Computed values

At the r2SCAN level, the HfZr<sub>2</sub>TiN<sub>4</sub> (11-20) surface in #156 (6.2 Å thin film) shows an electronic density of states near the Fermi level (within about 0.2 eV) of 0.520 states/eV per atom.